First-principles data

At the rev-vdW-DF2 level, the bond-breaking step Mo(CH2CHCHCH2)3* → Mo(CH2CHCHCH2)2(CH2CHCHCH)* + hydrogen adatom on molybdenum (110) with a preadsorbed CH2CHCHCH2 density of 1.7 nm⁻² (simulation cell of 1.75 nm² in the surface plane) (remark: this method missed its lab check on clean surfaces' barriers; the clean surface was searched harder than the layer) shows a transition-state energy relative to that on the clean surface, both referenced to the gas phase of 2.81 eV. At the rev-vdW-DF2 level, the reaction Ru(EtCp)2* → Ru(EtCp)* + (EtCp)* on Ru(0001) precovered with 7.5 CO per nm² (simulation cell of 1.59 nm² in the surface plane) (remark: this method missed its lab check on clean surfaces' barriers; the clean surface's value is doubtful; DFT didn't follow the whole path) shows a transition-state energy relative to that on the clean surface, both referenced to the gas phase of -0.88 eV. At the r2SCAN+rVV10//rev-vdW-DF2 level, HCOOH(ads) → HCOO(ads) + H(ads) on MeCp-covered Rh(111) (1.9 MeCp/nm²) (simulation cell of 1.57 nm² in the surface plane) (remark: the same calculation in rev-vdW-DF2 missed its lab check on clean surfaces' barriers; the slab's lower magnetic state isn't used; the clean surface's cell may differ in width) shows a transition-state energy relative to that on the clean surface, both referenced to the gas phase of -0.09 eV. At the RPBE//rev-vdW-DF2 level, the reaction SiH(CH3)3* → SiH(CH3)2* + CH3* on Ir(111) precovered with 2.5 Me-amd per nm² (1.61 nm² cell, Me-amd: N,N'-dimethylacetamidinate) (remark: the clean surface's value is doubtful; the clean surface's cell may differ in width) shows a transition-state energy relative to that on the clean surface, both referenced to the gas phase of 1.70 eV.